Calculated properties

We ran r2SCAN molecular dynamics on one impact of a neutral 5 eV Cl atom on free-standing single-layer graphene (incident along the normal, aimed at a point 0.1 Å from the highest C atom, on a line that passes 0.10 Å from C at the top and 1.36 Å from C at the top, slab at 0 K) (remark: an atom too slow to escape was removed all the same; one trajectory, not a mean) and found that its final Ek(remaining atoms) at t = 164 fs is 3.47 eV, its end-of-run PE gain (after 164 fs) is 1.34 eV and its energy transferred to the surrounding solid, modelled by damping, over the full 164 fs trajectory is 0.31 eV.

When one impact of a neutral 35 eV Ar atom on reconstructed F-terminated a-SiO2 surface (incident along the normal, aimed at a point 0.1 Å from the highest atom, which is F, on a line that passes 0.10 Å from F 0.8 Å above the top and 1.02 Å from Si 0.4 Å below the top, slab at 0 K) is calculated with r2SCAN molecular dynamics (remark: the total energy wasn't well conserved; the slab is thin for this impact; one trajectory, not a mean; a learned potential made the glass), the final Ek(remaining atoms) at t = 864 fs is 2.53 eV, the end-of-run PE gain (after 864 fs) is 6.73 eV and the energy transferred to the surrounding solid, modelled by damping, over the full 864 fs trajectory is 26.82 eV.

When one impact of a neutral 50 eV Ar atom on Si(111), with one H on each top Si atom, after 5.2 exchanges per nm² of H for Cl (incident along the normal, on a line that passes 1.16 Å from Cl 2.0 Å above the top and 1.16 Å from Si 0.1 Å below the top, slab at 0 K) is calculated with r2SCAN molecular dynamics (remark: the slab is thin for this impact; one trajectory, not a mean), the final Ek(remaining atoms) at t = 552 fs is 9.66 eV, the end-of-run PE gain (after 552 fs) is 25.72 eV and the energy transferred to the surrounding solid, modelled by damping, over the full 552 fs trajectory is 12.23 eV.

We ran r2SCAN molecular dynamics on one impact of a neutral 15 eV Ar atom on WS2 in the monolayer limit (incident along the normal, aimed at a point 0.1 Å from the highest W atom, on a line that passes 1.77 Å from S at the top and 1.80 Å from S at the top, slab at 0 K) (remark: one trajectory, not a mean) and found that its final Ek(remaining atoms) at t = 525 fs is 6.32 eV, its end-of-run PE gain (after 525 fs) is 2.14 eV and its energy transferred to the surrounding solid, modelled by damping, over the full 525 fs trajectory is 1.26 eV.

We ran r2SCAN molecular dynamics on one impact of a neutral 50 eV Ar atom on bare amorphous Al2O3 (incidence angle 0° from the normal, aimed 0.1 Å from the highest Al, line passing an Al (0.5 Å below the top) at 0.10 Å and an O (at the top) at 1.69 Å, 0 K) (remark: one trajectory, not a mean; a learned potential made the glass) and found that its final Ek(remaining atoms) at t = 271 fs is 12.71 eV, its end-of-run PE gain (after 271 fs) is 16.18 eV and its energy transferred to the surrounding solid, modelled by damping, over the full 271 fs trajectory is 20.09 eV.